According to DD-r2SCANH with spin-orbit coupling, rhombohedral KGeB₃ [R3̄m, #166] has a minimum direct energy gap less the fundamental gap with the dielectric-dependent hybrid DD-r²SCANH of 0.22 eV.
At the DFT-r2SCAN level, MgNb2B6 [P6/mmm] shows a ΔE_f of -0.63 eV per atom.